According to DD-RSH-CAM, C4H8I4Sn in P-421c (at 4.5 GPa) has a computed smallest direct gap of 4.947 eV. At the DD-RSH-CAM level, C₄H₁₂Br₆O₄Ta₂ in P1̄ (-4.5% biaxial strain in (001), no Poisson relaxation) shows a computed smallest direct gap of 4.919 eV. According to HSEsol, NaLaTi₂O₆ in P4/mmm (under uniaxial strain of -0.8% in the [110] direction) has a computed smallest direct gap of 3.623 eV. According to r²SCAN, K₂SrCd₂Te₄ in C2/m has a computed smallest direct gap of 1.758 eV. According to rev-vdW-DF2, K₃AlF₆ in I4/m has a computed smallest direct gap of 6.543 eV. According to HSE06+D3(BJ), C₉H₉ClN₂O₂ in P1̄ (+1.6% equibiaxial strain in (001)) has a computed smallest direct gap of 3.560 eV, a hole mass (harmonic mean over directions) of 2.907 m_e, an energy relative to the unstrained cell of 0.252 meV/atom and a mean in-plane stress, positive in tension of 0.202 GPa. At the HSE level, Cd₃HgS₄ in R3m shows a computed smallest direct gap of 1.485 eV. According to LDA, Hg₃GeO₄ in P1 (-1.5% equibiaxial strain in (100)) has a computed smallest direct gap of 2.127 eV.